At the DFT (r2SCAN) level, an O atom (bonded to 2 In and 2 Zn; 3.18 Å from the defect) at an O vacancy (charge +2; the missing O was bonded to 1 In and 3 Zn; nearest metals Zn at 2.4 Å, Zn at 2.5 Å, Zn at 2.7 Å, Zn at 3.1 Å and In at 3.1 Å) in indium zinc oxide (amorphous, 1 In per 5 Zn) (remark: not checked against measurements; a learned potential made the glass; includes a lasting rearrangement of the glass; without the cell's charged background, about 0.2 eV higher per unit of positive charge; with the core hole its sign may differ) shows an initial-state O 1s binding-energy shift (relative to its element's mean in the defect-free film) of 0.48 eV and an initial-state O 1s binding-energy shift (relative to the same atom without the defect) of 0.26 eV.

According to DFT (r2SCAN), an O atom (bonded to 2 In and 1 Zn; 3.64 Å from the defect) at an O vacancy with one H 2.3 Å away (charge -1; as H on metal; the missing O was bonded to 2 In and 1 Ga; the metals nearest to the vacant site are Ga at 1.4 Å, In at 1.8 Å, In at 2.2 Å, Ga at 3.3 Å and Zn at 3.5 Å) in a-InGaZnO₄ (cooling rate 3 K/ps) (remark: not checked against measurements; a learned potential made the glass; metals trap two of the electrons, and in HSE06 such forms are almost never as stable as charge +1; without the cell's charged background, about 0.2 eV higher per unit of positive charge; with the core hole its sign may differ) has an initial-state O 1s binding-energy shift (relative to its element's mean in the defect-free film) of -0.47 eV and an initial-state O 1s binding-energy shift (relative to the same atom without the defect) of -0.02 eV.

At the DFT (r2SCAN) level, an O atom (bonded to 4 Zn; to 3 Zn without the defect; 3.94 Å from the defect) at an O vacancy with one H 4.2 Å away (charge -1; as H on metal; the missing O was bonded to 2 In and 2 Zn; the metals nearest to the vacant site are In at 1.6 Å, Zn at 2.0 Å, Zn at 2.5 Å, In at 3.1 Å and Zn at 3.3 Å) in indium zinc oxide (amorphous, 1 In per 2 Zn) (remark: not checked against measurements; a learned potential made the glass; it may ionize in a larger cell; metals trap two of the electrons, and in HSE06 such forms are almost never as stable as charge +1; without the cell's charged background, about 0.2 eV higher per unit of positive charge; with the core hole its sign may differ) shows an initial-state O 1s binding-energy shift (relative to its element's mean in the defect-free film) of -0.12 eV and an initial-state O 1s binding-energy shift (relative to the same atom without the defect) of 0.27 eV.

According to DFT (r2SCAN), an O atom (bonded to 1 In and 2 Ga; to 2 In and 2 Ga without the defect; 3.51 Å from the defect) at interstitial H (charge -1; as a hydroxyl; nearest metals Ga at 2.5 Å, In at 2.5 Å, In at 2.9 Å, In at 2.9 Å and Ga at 2.9 Å) in indium gallium oxide (amorphous, 2 In per 1 Ga) (remark: not checked against measurements; a learned potential made the glass; metals trap two of the electrons, and in HSE06 such forms are almost never as stable as charge +1; includes a lasting rearrangement of the glass; without the cell's charged background, about 0.2 eV higher per unit of positive charge; with the core hole its sign may differ) has an initial-state O 1s binding-energy shift (relative to its element's mean in the defect-free film) of 0.15 eV and an initial-state O 1s binding-energy shift (relative to the same atom without the defect) of -0.69 eV.

According to DFT (r2SCAN), an O atom (bonded to 1 Ga and 2 Zn; 1.71 Å from the defect) at an O vacancy holding two H (charge +2; as one H on metal and a hydroxyl; the missing O was bonded to 2 In and 2 Zn; nearest metals In at 1.9 Å, Zn at 2.1 Å, Zn at 2.2 Å, Ga at 3.1 Å and In at 3.2 Å) in a-In–Ga–Zn–O with cation ratio In:Ga:Zn = 1:1:4 (remark: not checked against measurements; a learned potential made the glass; without the cell's charged background, about 0.2 eV higher per unit of positive charge; with the core hole its sign may differ) has an initial-state O 1s binding-energy shift (relative to its element's mean in the defect-free film) of 0.57 eV and an initial-state O 1s binding-energy shift (relative to the same atom without the defect) of 0.46 eV.

According to DFT (r2SCAN), an O atom (bonded to 2 In, 1 Ga and 1 Zn; 2.50 Å from the defect) at interstitial H (charge +1; as a hydroxyl; nearest metals Ga at 2.4 Å, Ga at 2.8 Å, Ga at 2.8 Å, Zn at 2.8 Å and Ga at 2.9 Å) in a-In–Ga–Zn–O with cation ratio In:Ga:Zn = 1:2:1 (remark: not checked against measurements; a learned potential made the glass; includes a lasting rearrangement of the glass; without the cell's charged background, about 0.2 eV higher per unit of positive charge; with the core hole its sign may differ) has an initial-state O 1s binding-energy shift (relative to its element's mean in the defect-free film) of -0.45 eV and an initial-state O 1s binding-energy shift (relative to the same atom without the defect) of -0.39 eV.

At the DFT (r2SCAN) level, an O atom (bonded to 2 In and 2 Ga; 3.18 Å from the defect) at an O vacancy (charge 0; the missing O was bonded to 2 In and 2 Ga; nearest metals In at 1.9 Å, Ga at 1.9 Å, Ga at 2.4 Å, In at 2.4 Å and In at 3.6 Å) in amorphous In-Ga-Zn oxide (In:Ga:Zn = 2:3:1) (remark: not checked against measurements; a learned potential made the glass; with the core hole its sign may differ) shows an initial-state O 1s binding-energy shift (relative to its element's mean in the defect-free film) of 0.19 eV and an initial-state O 1s binding-energy shift (relative to the same atom without the defect) of -0.12 eV.

At the DFT (r2SCAN) level, an O atom (bonded to 2 In, 1 Ga and 1 Zn; 3.98 Å from the defect) at an O vacancy holding one H (charge -1; as H on metal; the missing O was bonded to 4 In; nearest metals In at 1.8 Å, In at 2.1 Å, In at 2.5 Å, In at 2.5 Å and Ga at 3.4 Å) in a-In–Ga–Zn–O with cation ratio In:Ga:Zn = 4:1:1 (remark: not checked against measurements; a learned potential made the glass; it may ionize in a larger cell; metals trap two of the electrons, and in HSE06 such forms are almost never as stable as charge +1; without the cell's charged background, about 0.2 eV higher per unit of positive charge; with the core hole its sign may differ) shows an initial-state O 1s binding-energy shift (relative to its element's mean in the defect-free film) of -0.21 eV and an initial-state O 1s binding-energy shift (relative to the same atom without the defect) of -0.22 eV.

At the DFT (r2SCAN) level, an O atom (bonded to 1 Ga and 3 Zn; 2.76 Å from the defect) at interstitial H (charge +1; as a hydroxyl; nearest metals Ga at 2.4 Å, Zn at 2.5 Å, Zn at 2.6 Å, Zn at 2.8 Å and Ga at 2.9 Å) in gallium zinc oxide (amorphous, 1 Ga per 2 Zn) (remark: not checked against measurements; a learned potential made the glass; includes a lasting rearrangement of the glass; without the cell's charged background, about 0.2 eV higher per unit of positive charge; with the core hole its sign may differ) shows an initial-state O 1s binding-energy shift (relative to its element's mean in the defect-free film) of -0.12 eV and an initial-state O 1s binding-energy shift (relative to the same atom without the defect) of -0.23 eV.

According to DFT (r2SCAN), an O atom (bonded to 1 In and 2 Ga; 2.75 Å from the defect) at an O vacancy holding two H (charge 0; as two H on metals; the missing O was bonded to 3 Ga and 1 Zn; nearest metals Ga at 1.7 Å, Ga at 2.0 Å, Ga at 2.4 Å, Zn at 2.7 Å and Ga at 3.5 Å) in a-In–Ga–Zn–O with cation ratio In:Ga:Zn = 1:4:1 (remark: not checked against measurements; a learned potential made the glass; with the core hole its sign may differ) has an initial-state O 1s binding-energy shift (relative to its element's mean in the defect-free film) of -0.18 eV and an initial-state O 1s binding-energy shift (relative to the same atom without the defect) of -0.02 eV.

At the DFT (r2SCAN) level, an O atom (bonded to 4 In; 3.72 Å from the defect) at interstitial H (charge -1; as H on metal; nearest metals Ga at 1.6 Å, In at 2.9 Å, In at 3.1 Å, Zn at 3.2 Å and In at 3.3 Å) in amorphous In-Ga-Zn oxide (In:Ga:Zn = 10:1:1) (remark: not checked against measurements; a learned potential made the glass; the structure isn't a minimum in HSE06; usually not the lowest form at this charge; without the cell's charged background, about 0.2 eV higher per unit of positive charge; with the core hole its sign may differ) shows an initial-state O 1s binding-energy shift (relative to its element's mean in the defect-free film) of 0.21 eV and an initial-state O 1s binding-energy shift (relative to the same atom without the defect) of 0.07 eV.

At the DFT (r2SCAN) level, an O atom (bonded to 2 In, 1 Ga and 1 Zn; 2.99 Å from the defect) at an O vacancy holding one H (charge +1; as H on metal; the missing O was bonded to 1 In, 1 Ga and 1 Zn; nearest metals Ga at 1.8 Å, In at 2.1 Å, Zn at 2.3 Å, Ga at 3.1 Å and In at 3.7 Å) in a-In–Ga–Zn–O with cation ratio In:Ga:Zn = 3:2:1 (remark: not checked against measurements; a learned potential made the glass; without the cell's charged background, about 0.2 eV higher per unit of positive charge; with the core hole its sign may differ) shows an initial-state O 1s binding-energy shift (relative to its element's mean in the defect-free film) of 0.20 eV and an initial-state O 1s binding-energy shift (relative to the same atom without the defect) of 0.18 eV.

According to DFT (r2SCAN), an O atom (bonded to 2 In, 1 Ga and 1 Zn; 3.77 Å from the defect) at interstitial H (charge +1; as a hydroxyl; nearest metals Zn at 2.2 Å, Zn at 2.4 Å, Zn at 2.4 Å, Zn at 2.5 Å and Zn at 3.2 Å) in a-In–Ga–Zn–O with cation ratio In:Ga:Zn = 2:1:3 (remark: not checked against measurements; a learned potential made the glass; includes a lasting rearrangement of the glass; without the cell's charged background, about 0.2 eV higher per unit of positive charge; with the core hole its sign may differ) has an initial-state O 1s binding-energy shift (relative to its element's mean in the defect-free film) of -0.14 eV and an initial-state O 1s binding-energy shift (relative to the same atom without the defect) of 0.04 eV.

According to DFT (r2SCAN), an O atom (neighbours Ga at 1.77 Å (which has 5 O), Ga at 1.82 Å (5 O); 2.56 Å from the defect) at interstitial H (charge -1; as H on metal; nearest metals In at 1.8 Å, In at 2.2 Å, In at 2.8 Å, Ga at 3.6 Å and In at 3.6 Å) in a-In–Ga–Zn–O with cation ratio In:Ga:Zn = 3:1:1 (remark: not checked against measurements; a learned potential made the glass; the structure isn't a minimum in HSE06; usually not the lowest form at this charge; includes a lasting rearrangement of the glass; without the cell's charged background, about 0.2 eV higher per unit of positive charge; with the core hole its sign may differ) has an initial-state O 1s binding-energy shift (relative to its element's mean in the defect-free film) of -1.27 eV and an initial-state O 1s binding-energy shift (relative to the same atom without the defect) of -0.48 eV.

According to DFT (r2SCAN), an O atom (bonded to 2 In and 2 Zn; 3.54 Å from the defect) at an O vacancy holding two H (charge +2; as one H on metal and a hydroxyl; the missing O was bonded to 2 In, 1 Ga and 1 Zn; nearest metals In at 2.2 Å, Zn at 2.2 Å, In at 2.3 Å, Ga at 2.3 Å and In at 3.4 Å) in a-In–Ga–Zn–O with cation ratio In:Ga:Zn = 5:1:3 (remark: not checked against measurements; a learned potential made the glass; without the cell's charged background, about 0.2 eV higher per unit of positive charge; with the core hole its sign may differ) has an initial-state O 1s binding-energy shift (relative to its element's mean in the defect-free film) of -0.01 eV and an initial-state O 1s binding-energy shift (relative to the same atom without the defect) of 0.06 eV.

At the DFT (r2SCAN) level, an O atom (bonded to 1 Ga and 2 Zn; 2.89 Å from the defect) at interstitial H (charge -1; as H on metal; nearest metals Zn at 1.6 Å, Zn at 1.7 Å, Zn at 2.9 Å, Zn at 3.1 Å and Zn at 3.2 Å) in amorphous In-Ga-Zn oxide (In:Ga:Zn = 1:3:6) (remark: not checked against measurements; a learned potential made the glass; usually not the lowest form at this charge; includes a lasting rearrangement of the glass; without the cell's charged background, about 0.2 eV higher per unit of positive charge; with the core hole its sign may differ) shows an initial-state O 1s binding-energy shift (relative to its element's mean in the defect-free film) of 0.05 eV and an initial-state O 1s binding-energy shift (relative to the same atom without the defect) of 0.03 eV.

At the DFT (r2SCAN) level, an O atom (of a hydroxyl; neighbours Ga at 1.93 Å (which has 4 O), In at 2.16 Å (6 O); H at 0.979 Å; 0.98 Å from the defect) at interstitial H (charge -1; as a hydroxyl; nearest metals In at 2.5 Å, Ga at 2.6 Å, Ga at 2.6 Å, In at 3.0 Å and Ga at 3.2 Å) in amorphous In-Ga oxide (In:Ga = 1:5) (remark: not checked against measurements; a learned potential made the glass; metals trap two of the electrons, and in HSE06 such forms are almost never as stable as charge +1; without the cell's charged background, about 0.2 eV higher per unit of positive charge; with the core hole its sign may differ) shows an initial-state O 1s binding-energy shift (relative to its element's mean in the defect-free film) of 0.34 eV and an initial-state O 1s binding-energy shift (relative to the same atom without the defect) of 0.46 eV.

According to DFT (r2SCAN), an O atom (bonded to 4 Zn; 2.65 Å from the defect) at an O vacancy with one H 3.9 Å away (charge -1; as H on metal; the missing O was bonded to 1 In and 3 Zn; the metals nearest to the vacant site are Zn at 1.5 Å, Zn at 1.7 Å, Zn at 1.8 Å, Zn at 2.6 Å and Zn at 2.9 Å) in indium zinc oxide (amorphous, 1 In per 3 Zn) (remark: not checked against measurements; a learned potential made the glass; metals trap two of the electrons, and in HSE06 such forms are almost never as stable as charge +1; without the cell's charged background, about 0.2 eV higher per unit of positive charge; with the core hole its sign may differ) has an initial-state O 1s binding-energy shift (relative to its element's mean in the defect-free film) of 0.29 eV and an initial-state O 1s binding-energy shift (relative to the same atom without the defect) of 0.35 eV.

At the DFT (r2SCAN) level, an O atom (neighbours Ga at 1.89 Å (which has 4 O), Ga at 1.93 Å (4 O), Ga at 1.94 Å (4 O); 2.22 Å from the defect) at an O vacancy (charge +2; the missing O was bonded to 3 Ga; nearest metals Ga at 2.2 Å, Ga at 2.3 Å, Ga at 2.4 Å, Ga at 2.9 Å and Ga at 3.3 Å) in gallium zinc oxide (amorphous, 5 Ga per 1 Zn) (remark: not checked against measurements; a learned potential made the glass; without the cell's charged background, about 0.2 eV higher per unit of positive charge; with the core hole its sign may differ) shows an initial-state O 1s binding-energy shift (relative to its element's mean in the defect-free film) of 1.11 eV and an initial-state O 1s binding-energy shift (relative to the same atom without the defect) of 1.27 eV.

At the DFT (r2SCAN) level, an O atom (bonded to 3 In and 1 Zn; 3.01 Å from the defect) at an O vacancy (charge +2; the missing O was bonded to 2 In and 1 Zn; nearest metals Zn at 2.3 Å, In at 2.5 Å, In at 2.9 Å, Zn at 3.2 Å and In at 3.2 Å) in indium zinc oxide (amorphous, 5 In per 1 Zn) (remark: not checked against measurements; a learned potential made the glass; without the cell's charged background, about 0.2 eV higher per unit of positive charge; with the core hole its sign may differ) shows an initial-state O 1s binding-energy shift (relative to its element's mean in the defect-free film) of 0.61 eV and an initial-state O 1s binding-energy shift (relative to the same atom without the defect) of 0.26 eV.

According to DFT (r2SCAN), an O atom (bonded to 1 Ga and 2 Zn; 3.21 Å from the defect) at interstitial H (charge -1; as a hydroxyl; nearest metals Zn at 2.6 Å, Ga at 2.6 Å, Zn at 2.7 Å, Zn at 2.8 Å and Ga at 2.9 Å) in amorphous Ga-Zn oxide (Ga:Zn = 1:1) (remark: not checked against measurements; a learned potential made the glass; metals trap two of the electrons; without the cell's charged background, about 0.2 eV higher per unit of positive charge; with the core hole its sign may differ) has an initial-state O 1s binding-energy shift (relative to its element's mean in the defect-free film) of -0.41 eV and an initial-state O 1s binding-energy shift (relative to the same atom without the defect) of -0.08 eV.

At the DFT (r2SCAN) level, an O atom (bonded to 1 In and 2 Ga; 3.23 Å from the defect) at an O vacancy (charge 0; the missing O was bonded to 1 In and 2 Zn; nearest metals Zn at 1.6 Å, Zn at 1.6 Å, In at 2.1 Å, Zn at 2.8 Å and In at 3.0 Å) in a-In–Ga–Zn–O with cation ratio In:Ga:Zn = 1:1:2 (remark: not checked against measurements; a learned potential made the glass; with the core hole its sign may differ) shows an initial-state O 1s binding-energy shift (relative to its element's mean in the defect-free film) of 0.22 eV and an initial-state O 1s binding-energy shift (relative to the same atom without the defect) of -0.01 eV.

At the DFT (r2SCAN) level, an O atom (bonded to 3 Ga; 2.74 Å from the defect) at an O vacancy holding one H (charge +1; as H on metal; the missing O was bonded to 1 In and 3 Ga; nearest metals Ga at 1.9 Å, Ga at 1.9 Å, Ga at 2.4 Å, In at 2.7 Å and Ga at 3.2 Å) in indium gallium oxide (amorphous, 1 In per 2 Ga) (remark: not checked against measurements; a learned potential made the glass; without the cell's charged background, about 0.2 eV higher per unit of positive charge; with the core hole its sign may differ) shows an initial-state O 1s binding-energy shift (relative to its element's mean in the defect-free film) of -0.12 eV and an initial-state O 1s binding-energy shift (relative to the same atom without the defect) of 0.07 eV.

At the DFT (r2SCAN) level, an O atom (bonded to 3 In and 1 Zn; 2.94 Å from the defect) at an O vacancy (charge +2; the missing O was bonded to 3 In; nearest metals In at 2.1 Å, In at 2.5 Å, In at 2.8 Å, Zn at 3.0 Å and Zn at 3.3 Å) in indium zinc oxide (amorphous, 2 In per 1 Zn) (remark: not checked against measurements; a learned potential made the glass; includes a lasting rearrangement of the glass; without the cell's charged background, about 0.2 eV higher per unit of positive charge; with the core hole its sign may differ) shows an initial-state O 1s binding-energy shift (relative to its element's mean in the defect-free film) of 0.74 eV and an initial-state O 1s binding-energy shift (relative to the same atom without the defect) of 0.13 eV.